- gaseous Si(allyl)Cl3⁺, doublet, cation of: (allyl)trichlorosilane: ωB97X-D3(BJ) lowest integrated spin density on a single Cl atom (Hirshfeld partitioning) 0.02, highest Hirshfeld spin population among the chlorine atoms 0.03
- amorphous SiO2 with 4.1 OH per nm², reaction O-[C5H15N2Si]* + Ru(EtCp)2 → O-Ru(EtCp)* + [C5H15N2Si]EtCp (Ru(EtCp)2 = bis(ethylcyclopentadienyl)ruthenium) at a full inhibitor layer of tris(dimethylamino)(methyl)silane (bound by SiMe(NMe2)3 + H* → SiC5H15N2* + C2H7N; 1.4 per nm²), 1.45 nm² cell, gas at 10 Pa: transition-state theory on r2SCAN+rVV10 (remark: not checked against measurements; from a constrained structure, not a true saddle; one patch of a glass that a learned potential made; the slab has a lower form; with estimated vibrations) log10 of the frequency factor for reaction of the adsorbed molecule in s⁻¹ at 250 °C 11.1, log10 of the rate constant from the adsorbed state in s⁻¹ at 250 °C -36.1
- (10-14) MgCl2, reaction Mg(OiPr)* + Cl* + iPrOH(g) → Mg(OiPr)2* + HCl(g) at a top Mg atom (originally bonded to 5 Cl), 1.56 nm² slab cell: ωB97M-V//r2SCAN+rVV10 (remark: not checked against measurements) ΔE_uptake of the ligand 0.30 eV
- the aqueous cleavage of the Si-N bond of Si(NH2)3-NH2 (a cluster model of silicon nitride) by H3PO4, 3 further explicit waters, etchant at 1 mol/L, associative path: PBE0-D3(BJ)/SMD//B3LYP-D4 (remark: this method missed its lab check; ωB97M-V's Si-N barriers are far below those from measured etch rates) activation free energy at 25 °C (largest rise from the reactants or any earlier minimum) 43.9 kJ mol⁻¹, per-bond log10 TST rate (rate in s⁻¹) for 1 M etchant at T = 25 °C 5.1
- wz-GaN:Mg,Si with 16.7% Mg and 16.7% Si as percentages of all cation sites, (0001) growth plane, 0% biaxial strain, disorder represented by a single quasi-random Ga32Mg8Si8N48 supercell: r2SCAN+rVV10 (remark: not checked against measurements) piezoelectric coupling coefficient k_t^2 2.5 %
- amorphous oxide with a metal composition of In:Ga:Zn = 1:1:4, 10 O atoms (those within 4 Å of the defect) at interstitial H (charge -1; as H on metal; nearest metals Zn at 1.6 Å, Zn at 1.8 Å, In at 2.9 Å, Zn at 3.0 Å and In at 3.3 Å): r²SCAN (remark: not checked against measurements; a learned potential made the glass; usually not the lowest form at this charge; without the cell's charged background, about 0.2 eV higher per unit of positive charge) mean initial-state ΔE_B(O 1s) relative to the same atoms with no defect -0.16 eV
- the gas-phase ion-pair formation e⁻ + AuS → Au⁺ + S⁻ + e⁻: ωB97M-V//ωB97X-D3(BJ) (remark: not checked against measurements; unsure, as CCSD(T) disagrees; includes a large, rough spin-orbit shift) E_th (thermochemical, 0 K) 9.43 eV
- an isolated pair of neutral Ca and La atoms, lowest electronic state found, spin-unrestricted: scalar-relativistic LDA (remark: unlike r2SCAN's) twice the total spin projection (2S_z) at 0.4 Å 3, twice the total spin projection (2S_z) at 0.45 Å 3, twice the total spin projection (2S_z) at 2 Å 1, twice the total spin projection (2S_z) at 2.2 Å 1
- reaction Zr(NH2)2(g) + e⁻ → Zr(NH2)(g) + NH2⁻(g): ωB97M-V//ωB97X-D3(BJ) (remark: not checked against measurements; a ground state's spin is unsure; spin-contaminated) E_th (thermochemical, 0 K) 3.57 eV
- OSG (SiCOH) with one methyl group per Si atom (modeled as Si22C22O33H66), reaction Si-O + HBr → Si-Br + H-O of one molecule with one Si-O bond, one typical bond, r = 1.63 Å, θ(Si–O–Si) = 148°, nearest neighbors of attacked Si: 3 O and 1 C, of leaving O: 2 Si: r2SCAN+rVV10 (remark: this method missed its lab check on reaction energies; the glass is a bond-switching model) ΔG_rxn (25 °C, each gas at 1 bar) 1.02 eV, ΔG_rxn (400 °C, each gas at 1 bar) 1.57 eV, ΔG_rxn (900 °C, each gas at 1 bar) 2.26 eV
- Cl interstitial in amorphous InGaZnO4 (cooling rate 270 K/ps), charge -1, as a chloride ion, with Cl bonded to Zn at 2.38 Å, Zn at 2.41 Å, In at 2.67 Å: r²SCAN (remark: a learned potential made the glass) highest harmonic frequency from a partial Hessian of the defect atoms only 280 cm⁻¹, Bader charge of that Cl -0.66 e
- bare W(110), C atom (in C6H15O3Si; bonded to 2 H, O and C; C-O 1.43 Å, C-C 1.51 Å) of reacted Si(OEt)4 (split into C6H15O3Si (on W) and C2H5O (on W)), coverage 0.88 per nm²: r2SCAN ΔSCF on r2SCAN+rVV10 geometries (remark: its lab check passed, but had no case like this; other products may be lower; the hole is probably overscreened in this small cell) BE(C 1s) relative to the Fermi edge with single-line experimental calibration 286.49 eV